Computed values

Compound & Space group & Case & Method & Remark & Result \\
\hline
complex of substitutional manganese on the titanium site and one oxygen vacancy at a (100) 180° domain wall in tetragonal BaTiO$_{3}$ & - & with a and b clamped to SrTiO3, charge 0, defect at (0.5, 0.5, 0.5) and (0.5, 0.5, 0) of the non-polar parent's cell, one defect per 65 Å² of wall, wall moving held flat & HSE06 on r2SCAN+rVV10 geometries & not checked against measurements; may not be converged with the cell's length & DW migration barrier, defect-free, same wall area 0.435 eV \\
regular Si-O bond near the interface of HfO2/nitrided SiO2 on Si(001) & - & 1.4 Å into the amorphous SiO2 from interface 2, the first interface of SiO2 with HfO2, total charge 0, reaction: Si-O + H2O → Si-OH + H-O & r2SCAN + harmonic transition-state theory & one path at one site in one model; the reactants have a lower arrangement; only H's modes are counted, with one too many at the saddle; no tunnelling; not checked against measurements & forward H/D kinetic isotope effect at 125 °C 1.0; forward H/D kinetic isotope effect at 400 °C 1.0 \\
pristine NiAl(110) & - & ordered monolayer of the thiol C2H6S (R-SH → RS* + ½ H2, R = ethyl), 4.33 molecules per nm², 1 per cell & optB88-vdW on rev-vdW-DF2 geometries & not checked against measurements; noisy by about 0.05 eV & work function of the surface without the monolayer 4.89 eV \\
pyridine adsorbed on bare Si(111), with adatoms and rest atoms (2×2) & - & coverage 0.65 per nm², intact & ωB97M-V//r2SCAN+rVV10 & the same calculation in r2SCAN+rVV10 missed its lab check & binding energy to the surface (negative if bound) -1.66 eV \\
RuH$_{2}$(PF$_{3}$)$_{4}$(ads) → RuH(PF$_{3}$)$_{4}$(ads) + H(ads) on Ru(0001) at a CO precoverage of 5.7 nm⁻² & - & 1.59 nm² cell & optB88-vdW//rev-vdW-DF2 & the same calculation in rev-vdW-DF2 missed its lab check on clean surfaces' barriers & E$_{TS}$ relative to the gas-phase reactant -1.63 eV \\
the aqueous cleavage of the Si-H bond of Si-H on the dimer of a nine-atom cage cut from Si(100) and capped with H (a cluster model of silicon) by acid hydrolysis with H3O⁺ & - & 3 further explicit waters, etchant at 1 mol/L, direct path with no adduct & r2SCAN-D4/SMD//B3LYP-D4 & this method missed its lab check; probably too high, as the hydronium must stay beside the bond & Gibbs free energy barrier at 25 °C (largest rise from the reactants or any preceding minimum) 155.4 kJ/mol; log10 of the Eyring rate constant per bond (s⁻¹) at 25 °C and 1 M etchant -14.4 \\
In-Ga-O in the amorphous phase (In:Ga at. ratio 1:5) & - & O atom (bonded to 3 Ga; 3.73 Å from the defect) at an O vacancy holding two H (charge 0; as two H on metals; the missing O was bonded to 3 Ga; nearest metals Ga at 2.0 Å, Ga at 2.1 Å, Ga at 2.5 Å, Ga at 3.4 Å and In at 3.5 Å) & LAK on r2SCAN geometries & such values missed their lab check; a learned potential made the glass & ¹⁷O C_Q 5.48 MHz \\
indium phosphide & F$\bar{4}$3m & ordered Si-for-P substitution (1 per 8 P sites), neutral In8P7Si cell of symmetry F-43m, in shear on (111) along [11-2], other stresses relaxed & DFT (r2SCAN) & - & In-P bond length (most elongated bond of this type) under a shear strain of 0% 2.563 angstrom; In-P bond length (most elongated bond of this type) under a shear strain of 1.4% 2.565 angstrom; In-P bond length (most elongated bond of this type) under a shear strain of 3.5% 2.568 angstrom; In-P bond length (most elongated bond of this type) under a shear strain of 7% 2.574 angstrom; In-P bond length (most elongated bond of this type) under a shear strain of 10.5% 2.581 angstrom; In-P bond length (most elongated bond of this type) under a shear strain of 14% 2.587 angstrom \\
aluminum nitride & - & N interstitial, net spin 0 μB at charge +3 and 1 μB at charge +2 & HISS & such values missed their lab check & vertical emission energy for radiative capture of an electron by the defect in charge state +3 4.29 eV; vertical hole photoionization energy of the defect in charge state +3 2.32 eV \\
gaseous BCpMe2 & - & name: (cyclopentadienyl)dimethylborane & binary-encounter-Bethe (BEB) theory on G0W0 levels//ωB97X-D3(BJ) & not checked against measurements & electron-impact total ionization cross section (TICS) at 70 eV 20.9 Å²; electron-impact total ionization cross section (TICS) at 100 eV 20.1 Å²; electron-impact total ionization cross section (TICS) at 200 eV 15.7 Å²; electron-impact total ionization cross section (TICS) at 500 eV 9.09 Å²; electron-impact total ionization cross section (TICS) at 1000 eV 5.48 Å² \\
cobalt disilicide & Fm$\bar{3}$m & Co monovacancy neighboring an interstitial Cr atom, in a hole beside the vacant site & DFT (PBEsol) & it's magnetic in only some functionals & μ_Cr of the defect atom (local, > 0 if aligned with the cell moment) 0.00 Bohr magnetons \\
RuTi & Pm-3m & Ge on Ru's site & DFT (r2SCAN) & not checked against measurements & Ge impurity formation energy, referenced to bulk Ge and bulk Ru 1.35 eV \\
h-boron nitride & P6$_{3}$/mmc & N antisite on the B site neighboring a N antisite on the B site, at the measured lattice, charge -1, spin 1/2, about C1 symmetry, nucleus: N with 1 N at 1.40 Å and 1 B at 1.41 Å, 2.21 Å from the atom with the most spin & r2SCAN on HSE06 geometries & a lower, rearranged state exists & ¹⁴N nuclear quadrupole coupling constant 5.16 MHz; Voronoi spin population of the atom 0.222 electrons \\
gallium phosphide & - & Te on the P site neighboring Si on the Ga site, charge +1, spin 1/2, about C3v symmetry, nucleus: P with 1 Si at 2.24 Å and 3 Ga at 2.37 to 2.39 Å, 2.24 Å from the atom with the most spin, mean of 3 alike & hybrid DFT (HSE06) & this charge is never the stable one & Voronoi spin population of the atom 0.044 electrons; site-projected net spin of s character (PAW sphere) 0.009 electrons; p-orbital spin population in the atom's PAW sphere 0.006 electrons; d contribution to the site's PAW-sphere spin magnetisation 0.007 electrons \\
bixbyite indium oxide & Ia$\bar{3}$ & Si on the In site neighboring F on the O site, charge +2, C1 symmetry, local vibrational mode: the 4th highest of 5, mainly a stretch of O-Si & DFT (r2SCAN) & its lab check passed, but had no case like this & harm. freq. 704 cm-1; wavenumber ν̃ in the harmonic approximation (Si-30 replacing Si-28 on the defect's Si site) 699 cm-1 \\
orthorhombic Hf0.5Zr0.5O2(100) on amorphous Al2O3 & - & Al atom (bonded to 6 O at 1.86 to 2.06 Å; bonded to the added O; 2.4 Å into the amorphous Al2O3 from the interface) at interstitial O (charge -2; 3.4 Å into the amorphous Al2O3 from the interface) in a stack & r2SCAN ΔSCF on HSE06 geometries & atoms' shifts narrowly missed their lab check; one small model of the interface; the alloy is an ordered stand-in; includes a wider rearrangement of the stack; a lower structure may be missing; the frozen core made Al's shifts 12% off in test molecules & Al 2p chemical shift relative to the same atom in the absence of the defect -0.73 eV \\